Computed values

Task: estimate the rev-vdW-DF2 result for Ru(cyclo[C(CH2CH2)CHCHCHCHCH])(chd) adsorbed on Ru(10-15) (chd: 1,3-cyclohexadiene) (remark: a bond is so stretched that an adsorbate may be little more than its pieces; some starts fell apart, so it may be short-lived).
Answer: shortest Ru-Ru bond length at the adsorbate/surface interface 2.56 angstrom, d_min(C–Ru), adsorbate C to surface Ru 2.13 angstrom, d_min(H–Ru), adsorbate H to surface Ru 1.97 angstrom, maximum C-C bond length within the adsorbate 1.55 angstrom, r_max(Ru–C), adsorbate-internal bonds 2.29 angstrom and carbon–hydrogen bond length in the adsorbate 1.15 angstrom